Calculated properties

r²SCAN+rVV10 run on C15H15NO4S (P-1) finished: heat of formation = -0.2 eV/atom
r²SCAN run on La2Ir4As3P (P-4m2) finished: number of electrons in occupied 4s states per As atom = 1.5, centre of gravity of the occupied As 4s states with respect to the Fermi energy = -12.33 eV, number of electrons in occupied 4p states per As atom = 3.4, centre of gravity of the occupied As 4p states with respect to the Fermi energy = -4.90 eV, number of electrons in occupied 3p states per P atom = 3.5, centre of gravity of the occupied P 3p states with respect to the Fermi energy = -4.78 eV